First-principles data

formula & space group & functional & result \\
\hline
BeCl$_4$Li$_2$ & No. 121 & HSEsol & elastic stiffness constant C$_{33}$ 27.84 GPa; elastic stiffness constant C$_{44}$ 11.66 GPa; Poisson's ratio (Hill) 0.321; longitudinal sound speed in the polycrystalline material 3.938 km s⁻¹; transverse sound velocity v$_t$ of the polycrystalline aggregate 2.021 km s⁻¹; Debye temperature from elastic constants 243.1 K \\
Ca$_2$LaN$_2$ & No. 166 & rVV10 & elastic stiffness constant C$_{33}$ 70.22 GPa; elastic stiffness constant C$_{44}$ 2.96 GPa; Poisson's ratio (Hill) 0.338 \\
Ni$_2$Si$_2$Ti & No. 139 & DFT (PBEsol) & elastic stiffness constant C$_{33}$ 309.2 GPa; elastic stiffness constant C$_{44}$ 76.57 GPa; Poisson's ratio (Hill) 0.334; longitudinal sound speed in the polycrystalline material 6.815 km s⁻¹; transverse sound velocity v$_t$ of the polycrystalline aggregate 3.405 km s⁻¹; Debye temperature from elastic constants 488.4 K \\
BiInNi$_2$Ti$_2$ & No. 122 & HISS & elastic stiffness constant C$_{33}$ 226.1 GPa; elastic stiffness constant C$_{44}$ 64.98 GPa; highest Γ-point phonon frequency of the simulation cell 261.7 1/cm; Poisson's ratio (Hill) 0.287; longitudinal sound speed in the polycrystalline material 5.144 km s⁻¹; transverse sound velocity v$_t$ of the polycrystalline aggregate 2.811 km s⁻¹ \\